DFT results

rhombohedral K$_2$LiOs$_2$O$_6$ (space group R$\bar{3}$) | AM05 | net magnetic moment μ: 0.09 μ_B/atom
hexagonal CoCuPt (space group P6$_3$/mmc), in the CoCuIn lattice | PBE | net magnetic moment μ: 0.74 μ_B/atom
trigonal Fe$_2$Mn (space group P$\bar{3}$m1) | LDA (VWN) (remark: not the ground state) | net magnetic moment μ: 0.00 μ_B/atom
orthorhombic YNi$_2$CAs (space group Cmcm) | PBE | net magnetic moment μ: 0.00 μ_B/atom
TlCrSi2O6 (space group C222) | PBE+U | net magnetic moment μ: 0.00 μ_B/atom
Ni2In-type MnNiGe, (0001) in-plane biaxial strain of -3% | r²SCAN | net magnetic moment μ: 1.21 μ_B/atom
TiVHfS$_6$, two-dimensional structure | PBEsol | net magnetic moment μ: 0.10 μ_B/atom
orthorhombic NaFeAsO$_4$ (space group Pnma) | HSEsol (remark: not the ground state) | net magnetic moment μ: 0.57 μ_B/atom
trigonal NaCaNiF$_6$ (space group P$\bar{3}$1c) | PBE+U | net magnetic moment μ: 0.33 μ_B/atom
cubic NaLaFeTaO$_6$ (space group F$\bar{4}$3m) | PBEsol (remark: doubtful) | net magnetic moment μ: 0.42 μ_B/atom
monoclinic CoMnP$_2$O$_8$ (space group P2$_1$/m) | r²SCAN | net magnetic moment μ: 0.00 μ_B/atom
monoclinic AgCoTi$_2$F$_{11}$ (space group C2/m) | r²SCAN | net magnetic moment μ: 0.20 μ_B/atom
MgMnSiO4 (space group Pnma) | r²SCAN | net magnetic moment μ: 0.00 μ_B/atom
tetragonal CuCrTe$_2$ (space group P$\bar{4}$m2), ε = +2% along [100], all other strain components zero | LDA | net magnetic moment μ: 0.75 μ_B/atom
trigonal Zn$_2$V$_2$Nb$_2$O$_9$ (space group P$\bar{3}$c1) | PBE+U | net magnetic moment μ: 0.00 μ_B/atom
cubic Ba$_2$LaIrO$_6$ (space group Fm$\bar{3}$m) | PBEsol | net magnetic moment μ: 0.20 μ_B/atom
tetragonal PtFe$_4$ (space group I4/mmm) | PBE | net magnetic moment μ: 2.19 μ_B/atom
V3WO8 (space group Cmmm), on the lattice of Nb3WO8 | PBEsol | net magnetic moment μ: 0.39 μ_B/atom
Ca2MoO6Ti (space group I4/m) | PBE (remark: doubtful) | net magnetic moment μ: 0.03 μ_B/atom
CoNi2AgAl4 (space group Pmmm) | SCAN | net magnetic moment μ: 0.14 μ_B/atom
hexagonal NbCrSe$_2$ (space group P$\bar{6}$m2) | PBEsol (remark: not the ground state) | net magnetic moment μ: 1.05 μ_B/atom
tetragonal MnSn$_2$ (space group I4/mcm), (100) in-plane biaxial strain of -1.5% | LAK | net magnetic moment μ: 0.85 μ_B/atom
GdWB4 (space group Pbam) | PBE+U | net magnetic moment μ: 1.17 μ_B/atom
cubic Mn$_3$Ga (space group Pm$\bar{3}$n), uniaxial strain ∥ [111]: +0.5% | r²SCAN | net magnetic moment μ: 2.89 μ_B/atom [experiment: unstrained Mn3Ga (D022, I4/mmm): saturation moment per atom 0.26 μB]